wurtzite MgTe (P63mc) | rev-vdW-DF2 | energy relative to the P-3m1 structure: -62.83 meV/atom
orthorhombic HfV3CN2 (Imm2) | DFT (PBEsol) | volume: 11 Å³/atom
monoclinic W3Hf2Ta3C8 (P2/m), same cell size and shape as Cr3Hf2Ta3C8 | r2SCAN meta-GGA | density of states within about 0.4 eV of the Fermi level: 0.279 states/eV per atom
tetragonal Co5CuGa4 (P4/mmm) | DFT (PBEsol) | net magnetic moment: 0.1 μB/atom
tetragonal Ni8Zr5Ti3 (I4/mmm) | r2SCAN meta-GGA | volume: 15 Å³/atom
monoclinic V2Co3Pt (C2) | DFT (PBEsol) | net magnetic moment: 0.3 μB/atom
tetragonal Ti6CoZn (I4/mmm) | DFT (PBEsol) | formation energy: -0.1 eV/atom
tetragonal K2HgTiSe4 (I-42m) | HSE06 hybrid DFT | formation energy: -1.1 eV/atom
rhombohedral Pb3Cd2Se5 (R-3m) | MACE-MPA-0 (machine-learned potential) | formation energy: -0.5 eV/atom
monoclinic C4O6 (P21/c) | DFT (PBEsol) (remark: doubtful) | hole mass (harmonic mean over directions): 5.397 m_e
tetragonal BaRhRuSn2 (P4/nmm) | SCAN (remark: doubtful: the k-mesh, or the interpolation on it, may be too coarse) | density of states within about 0.2 eV of the Fermi level: 0.679 states/eV per atom
monoclinic NaLiRu2O6 (C2) | DFT (PBEsol) | formation energy: -1.3 eV/atom